Computed values

crystal & symmetry & system & experiment & theory & remark & result \\
\hline
monoclinic lanthanum dititanate & - & - & density = 5.78 g/cm³ (monoclinic layered perovskite, theoretical density from unit cell) & r2SCAN meta-GGA & - & crystal density 5.76 g/cc; decomposition energy (negative if stable) -27 meV per atom; E$_{coh}$ per atom 7.01 eV/atom \\
zircon-type lutetium vanadate & - & temperature: 300 & thermal conductivity = 7.5 W/(m K) (single crystal, along a, undoped, approximate literature average) & Boltzmann equation in r2SCAN & - & r2SCAN direction-averaged lattice thermal conductivity κ$_{L}$ at 300 K 6.8 W/m-K; minimum principal component of κ$_{ph}$(300 K) from the BTE at the r²SCAN level 6.48 W/m-K; highest-to-lowest directional ratio of lattice thermal conductivity κ$_{l}$ at 300 K obtained by solving the BTE with r2SCAN force constants 1.16; average phonon linewidth-to-frequency ratio at 300 K from the Boltzmann transport equation with r2SCAN 2.27 %; r2SCAN BTE coherent share of κ$_{lat}$ at 300 K 5.06 % \\
PtPdNd$_2$O$_5$ & Pm & - & - & r2SCAN meta-GGA & 4f moments left out & magnetic moment per atom 0.00 μB per atom \\
ScNi & Pm-3m & - & - & r2SCAN+rVV10 & - & intermediate-to-maximum principal plasma frequency ratio 1; solar absorption efficiency of a flat surface 40 %; T$_{vis}$ (daylight, 10 nm thick film) 51 % \\
Sc$_{4}$Si$_{7}$ & Fmm2 & - & - & r2SCAN meta-GGA & - & formation energy per atom -0.57 eV/atom \\
Cs$_{2}$InAsTe & Ima2 & - & - & r2SCAN+rVV10 & - & crystal density 4.55 g/cc; decomposition energy (negative if stable) 54 meV per atom; E$_{coh}$ per atom 2.80 eV/atom \\
Ni2SmB2C & I4/mmm & (110) face, NSP calculation & - & r2SCAN meta-GGA & - & E$_{vac}$ − E$_{F}$ 3.63 eV \\
SrPd3O4 & Pm-3n & - & - & Meep, on r2SCAN & - & extinction ratio of the wire grid at 365 nm 14.5 dB; pass-axis transmittance of the wire grid at 365 nm 63 % \\
AgMgBe$_{2}$AlTe$_{5}$ & C2 & - & - & a fit to the RPA's screening (on r2SCAN's bands) & - & reciprocal screening length 1.16 Å⁻¹ \\
BeGeN$_{2}$ & Pna2$_{1}$ & - & - & perturbation theory (r2SCAN) & - & high-frequency dielectric constant ε$_{∞}$ used in the AMSET calculation 4.9 \\
TaNbSe6 & Pm & - & - & rev-vdW-DF2 & - & magnetic moment per atom 0.00 μB per atom \\
Mg$_{2}$ZnP$_{2}$ & P3m1 & - & - & r2SCAN meta-GGA & - & volume 18.2 Å³/atom \\
niobium(IV) oxide & I4$_{1}$/amd & double counting: following, kelvin: 600, wavelength: 633 & NbO2 (I41/a): band gap = 0.88 eV & r2SCAN+DMFT at 600 K with no U on the anions & - & PM-phase bandgap E$_{g}$ in the DMFT calculation of optical spectra 0.0 eV; DMFT-calculated reflectivity R at λ = 633 nm 68 %; α(633 nm) from DMFT 32.8 per μm; optical spectral weight ratio SW_DMFT/SW_band (0.5 eV cutoff) 92 %; solar absorptivity of the planar metal surface from dynamical mean-field theory 41 %; light transmittance τ$_{v}$ (metal film, thickness 10 nm, DMFT) 61 % \\
Li$_{3}$PbSb$_{3}$Te$_{7}$ & R3 & temperature: 600, bands: hse06, carriers: electrons, doping: 19 & - & perturbation theory (r2SCAN) & - & high-frequency dielectric constant ε$_{∞}$ used in the AMSET calculation 23.3 \\
tetragonal silver monoiodide & - & - & - & a fit to the RPA's screening (on r2SCAN's bands) & - & reciprocal screening length 1.24 Å⁻¹ \\
Ta$_{2}$Fe$_{4}$ZnSi & P4/mmm & - & - & r2SCAN+rVV10, Reuss's bound at 300 K & - & B$_{R}$ (300 K, r2SCAN) 252.8 GPa \\
LiTiPtGa & F-43m & - & - & HSE06 hybrid DFT & - & volume 14.1 Å³/atom \\
Li3MgHf12N16 & Immm & - & - & r2SCAN meta-GGA & - & reflectance difference between polarizations at 633 nm 60 points; avg. imaginary dielectric constant from band-to-band transitions (800–2500 nm) 4.6; spectrally averaged (700–1350 nm) volume-normalised absorption of a small nanosphere in water 17.1 μm² per μm³; spectrally averaged (400–700 nm) volume-normalised absorption of a small nanosphere in water 21.7 μm² per μm³ \\
AgCuIn$_{2}$Te$_{4}$ & I-42m & - & - & r2SCAN+rVV10 & - & calculated E$_{gap}$ 0.24 eV \\
K$_{2}$Cd$_{3}$Te$_{4}$ & Pnma & temperature: 300 & - & Boltzmann equation in r2SCAN+rVV10 & - & r2SCAN BTE lattice thermal conductivity at 300 K, averaged over x, y and z 0.53 W/m-K; minimum principal component of κ$_{ph}$(300 K) from the BTE at the r²SCAN level 0.40 W/m-K; highest-to-lowest directional ratio of lattice thermal conductivity κ$_{l}$ at 300 K obtained by solving the BTE with r2SCAN force constants 1.60; r2SCAN+vdW average phonon linewidth-to-frequency ratio at 300 K 4.9 %; off-diagonal share of the phonon thermal conductivity at 300 K (r2SCAN including dispersion interactions) 28 % \\
gamma′-GaSe & R-3m & - & - & HSE06+D3 & - & magnetic moment per atom 0.00 μB per atom \\
BaLaThCu3Sb4 & I212121 & - & - & r2SCAN+rVV10 & - & crystal density 8.08 g/cc; decomposition energy (negative if stable) 33 meV per atom; E$_{coh}$ per atom 4.46 eV/atom \\
CdIn4P4S & R3m & - & - & DD-r2SCANH with spin-orbit coupling & - & DD-r²SCANH E$_{g}$(min. direct) − E$_{g}$(fundamental) 0.00 eV \\
Ho$_{6}$WN$_{6}$F$_{6}$ & R-3 & - & - & r2SCAN meta-GGA & - & volume 14.4 Å³/atom \\